Computed values

[HSE06] Bi₂Sb₂Te₃ in R3̄m: theoretical band gap = 0.00 eV
[r2SCAN] Fe₃Co₃Si₂(112̄0) surface in R3m: work function = 4.79 eV
[HSE06] Nd₂O₂(O₂) in C2/m: static permittivity = 13.1
[r²SCAN+rVV10] monoclinic BaMo₂TeO₉(102) surface (remark: a learned potential puts a cut that couldn't be used 0.07 J/m² lower): semilocal electron affinity = 4.97 eV, semilocal ionisation energy = 8.05 eV